Computed values

At the DFT (r2SCAN) level, PtNi2Cu3Al6 in I4mm shows a bulk modulus B of 159 GPa. At the DFT (r2SCAN) level, the (001) surface of B20 NiSi in P213 (11.2 Å film) shows a work function Φ of 4.78 eV. Experimentally, NiSi (Pnma) has a work function of 4.82 eV. According to hybrid DFT (HSE06), Sc4SbTe3 in I4/mmm has a theoretical electronic band gap of 0.00 eV. At the DFT (r2SCAN) level, the (010) surface of Au3Ge2 in P-1 (10.5 Å film) shows a work function Φ of 4.66 eV. According to DFT-LDA, a free-standing 2D crystal of CdLiI₃ in C2/m (number of layers: 2) has a CBM depth below vacuum of 3.88 eV. At the hybrid DFT (HSE06) level, LuO₂ in C2/m shows a cell length a of 6.771 Å, a cell length b of 3.587 Å and a c-axis length of 6.061 Å. At the DFT (r2SCAN) level, the (010) surface plane of ordered In₀.₅Ga₀.₅P in Cm (film thickness 6.0 Å) shows a CBM depth below vacuum of 4.70 eV. According to DFT (r2SCAN), a hydrogen-for-oxygen substitution (H_O) (site 3 of 4) in β-Sr₂SiO₄ in P2₁/c (1-in-16 replacement) has a cell length a of 5.704 Å, a cell length b of 7.089 Å, a c-axis length of 11.11 Å, an average distance from the dopant site to its nearest neighbor of 1.705 Å and a volume change per atom of 0.431 %. At the PET-OMAD-S (machine-learned potential) level, the (11-20) surface of Y2C electride in R-3m (7.1 Å film) shows an E_surf of 1.08 J m⁻². At the HISS level, the (100) surface plane of Al₄Ca in I4/mmm (film thickness 6.4 Å) shows a theoretical electronic band gap of 0.00 eV. At the DFT (PBEsol) level, Mo2WNi3P3 in Amm2 shows a volume of 12.0 Å³/atom. According to HSE12s, the (112̄0) surface plane of Mg₂SrP₂ in P3̄m1 (film thickness 8.6 Å) has a valence band maximum below the vacuum level of 4.68 eV.